DFT results

We ran PBE+D3(BJ) on In3Ga5Se8 [Cm] and found that its mean layer spacing is 8.094 angstrom.

When MgZnCl4 [C2/m] is calculated with PBE+D3(BJ), the mean layer spacing is 5.827 angstrom.

We ran PBE+D3(BJ) on GeP [C2/m] and found that its mean layer spacing is 5.971 angstrom.

When Mg2ZnCl6 [C2/m] is calculated with PBE+D3(BJ), the mean layer spacing is 5.847 angstrom.

We ran PBE+D3(BJ) on BiSb3Se2Te4 [Cm] and found that its mean layer spacing is 9.786 angstrom.

When TiSnSe4 [P21/m] is calculated with PBE+D3(BJ), the mean layer spacing is 5.938 angstrom.

We ran PBE+D3(BJ) on SnPtSe4 [C2/m] and found that its mean layer spacing is 5.485 angstrom.

We ran PBE+D3(BJ) on WReSe4 [Cm] and found that its mean layer spacing is 6.426 angstrom.

We ran r2SCAN+D3(BJ) on Sn3SSe5 [Cm] and found that its mean layer spacing is 6.189 angstrom.

When BiSbTe3 [P2/m] is calculated with PBE+D3(BJ), the mean layer spacing is 9.989 angstrom.

When Ga3Se2S [Cm] is calculated with PBE+D3(BJ), the mean layer spacing is 7.890 angstrom.

We ran PBE+D3(BJ) on MoTe2 [P2_1/m] and found that its mean layer spacing is 6.617 angstrom.

We ran PBE+D3(BJ) on ZrMoS4 [Cm] and found that its mean layer spacing is 5.820 angstrom.

When W2MoS3Se3 [Cm] is calculated with PBE+D3(BJ), the mean layer spacing is 6.202 angstrom.

When LiBiCl4 [C2/m] is calculated with PBE+D3(BJ), the mean layer spacing is 5.894 angstrom.

We ran PBE+D3(BJ) on BiInSb2Te6 [Cm] and found that its mean layer spacing is 9.921 angstrom.